Simulation summary

Crystal & Symmetry & System & Method & Remark & Result \\
\hline
amorphous InGaZnO₄ with a low mass density of 4.75 g cm⁻³ & - & O atom (neighbours Ga at 1.86 Å (which has 4 O), In at 2.15 Å (5 O), In at 2.30 Å (5 O), In at 2.30 Å (4 O); 3.57 Å from the defect) at an O vacancy holding one H (charge 0; as H on metal; the missing O was bonded to 1 In, 1 Ga and 1 Zn; nearest metals Zn at 1.7 Å, Ga at 1.9 Å, In at 2.8 Å, Ga at 3.2 Å and Zn at 3.7 Å) & LAK on r2SCAN geometries & not checked against measurements; a learned potential made the glass; it may ionize in a larger cell; this form is never the stable one in HSE06 & ¹⁷O isotropic hyperfine coupling constant -74.9 MHz; ¹⁷O hyperfine principal value (smallest in magnitude) -67.8 MHz; intermediate-magnitude principal value of the ¹⁷O hyperfine tensor -68.1 MHz; largest-magnitude principal value of the ¹⁷O hyperfine tensor -88.8 MHz \\
fcc Cu asymmetric Σ75 grain boundary (3 -4 0)/(2 -11 10) (52.2°) with interstitial C & - & number 10 of 70 candidate sites, most stable first, ranked by a machine-learned force field, solute areal density 1.04 nm⁻² & PBEsol + Landauer transport & the same calculation in r2SCAN missed its lab check on pure metals' clean boundaries & additional specific resistance due to the solute 0.052 fΩ m²; specific resistance 0.248 fΩ m²; mean electron reflectance 22.4 %; ballistic Landauer conductance per unit area 0.9066 ×10¹⁵ S/m² \\
neutral Kr atom interacting with a neutral Au atom in vacuum & - & lowest state identified, atoms colliding head-on, vs. initial relative kinetic energy & scalar-relativistic PBE0 & not checked against measurements & minimum interatomic separation R_min in a collision at 1 eV 2.274 Å; minimum interatomic separation R_min in a collision at 3 eV 2.013 Å; minimum interatomic separation R_min in a collision at 10 eV 1.734 Å; minimum interatomic separation R_min in a collision at 30 eV 1.476 Å; minimum interatomic separation R_min in a collision at 100 eV 1.194 Å; minimum interatomic separation R_min in a collision at 300 eV 0.953 Å \\
amorphous SiO₂ surface with an OH density of 4.1 nm⁻² & - & reaction O-H* + Hf(NMe2)4 → O-Hf(NMe2)3* + HNMe2 (Hf(NMe2)4 = tetrakis(dimethylamido)hafnium) at a full inhibitor layer of 1,3-dimethylimidazol-2-ylidene (bound by IMe + H* → C5H9N2*; 0.7 per nm²), 1.45 nm² periodic slab model & r2SCAN+rVV10 & not checked against measurements; one patch of a glass that a learned potential made; the slab has a lower form & reaction energy with the products still adsorbed, referenced to the separated reactants -2.29 eV; reaction energy between isolated reactants and isolated products -2.12 eV \\
cleavage of the Ga–Sb bond by HCl in water for the GaCl₂(H₂O)-SbH₂ cluster model of GaSb & - & extra explicit H2O: 3, etchant: 1 mol/L, preassociated, pathway: metal binds incoming ligand first & ωB97M-V/SMD//B3LYP-D4 & this method missed its lab check; the change with temperature is unreliable; the metal has fewer neighbors than in many solids, so may react far more easily than its film; the metal may hold too few waters; ωB97M-V's barriers on metals are below measured ones & Δ‡G at 80 °C (greatest increase from the reactants or any preceding local minimum) 70.5 kJ/mol; common logarithm of the transition-state theory (TST) rate per bond per second with 1 molar pre-associated etchant at 80 °C 2.4 \\
one Pt atom on free-standing monolayer 1T-TiS2 with one S vacancy in the upper face & - & - & RPBE on r2SCAN+rVV10 geometries & the same calculation in r2SCAN+rVV10 missed its lab check & adsorption energy at the most stable site, relative to the isolated atom (positive = bound) 4.16 eV; relative energy of the permeation transition state (reference: isolated atom) -2.20 eV; ΔE_min (ref. adatom on pristine sheet) -0.52 eV; transition-state energy for passing through the sheet, relative to an adatom on the pristine sheet 1.45 eV \\
an isolated pair of neutral P and Hg atoms & - & lowest electronic state found, relative to the separate atoms & scalar-relativistic PBE0 & not checked against measurements & energy relative to the separated atoms at R = 1.2 Å 56.40 eV; energy relative to the separated atoms at R = 1.3 Å 36.77 eV; energy relative to the separated atoms at R = 1.4 Å 24.00 eV; energy relative to the separated atoms at R = 1.5 Å 15.58 eV; energy relative to the separated atoms at R = 1.6 Å 9.989 eV; energy relative to the separated atoms at R = 1.8 Å 3.902 eV \\
Si & Fd-3m & cleavage through a sheet of Ge on Si sites in the (110) plane, 1.19 Ge per nm² or 1 per 4 primitive cells of the plane, neutral cell, cut between atomic planes 1.92 Å apart & r²SCAN & not checked against measurements & relaxed ΔW_sep per Ge atom (bulk-to-surface E_seg, negative if embrittling) -0.32 eV; relative change in relaxed cleavage energy compared with the pristine crystal -1.8 %; relaxed W_sep (total for the two surfaces) 3.41 J m-2 \\